Calculated properties

We ran r2SCAN on a Ca interstitial in Al4Ca (space group I4/mmm, tetragonal) (remark: this method missed its lab check on diffusion in compounds; a lower path may exist) and found that its in-plane migration energy Em (⊥ c) is 1.35 eV, its sum of defect formation energy and basal-plane migration barrier, stoichiometric crystal at 300 °C is 5.24 eV, its Em along c is 1.40 eV and its activation enthalpy for diffusion parallel to c, ΔHf + ΔHm, at stoichiometry and 300 °C is 5.28 eV.
We ran PBEsol on an Al interstitial in Al2Sc (space group Fd-3m, cubic) (remark: the same calculation in r2SCAN missed its lab check on diffusion in compounds; a lower path may exist) and found that its migration energy is 0.16 eV, its activation enthalpy of diffusion, ΔHf + ΔHm, at stoichiometry and 300 °C is 3.79 eV and its diffusion barrier with the lowest metastable state along the pathway as the energy zero is 0.03 eV.
When Ru migration by the interstitial mechanism in Mo2C (space group Pbcn) (axes a < c < b) is calculated with RPBE on r2SCAN geometries (remark: not checked against measurements; a lower, disordered structure isn't counted), the diffusion barrier along [001] is 0.67 eV, the 3D migration barrier is 1.35 eV and the solution energy at the highest saddle point, relative to bulk Ru is 5.95 eV.
We ran optB86b-vdW on r2SCAN geometries on Ti hopping between interstitial positions in HfN (hafnium nitride) (space group Fm-3m, cubic) (remark: not checked against measurements) and found that its 3D migration barrier is 0.72 eV and its solution energy at the highest saddle point, relative to bulk Ti is 9.69 eV.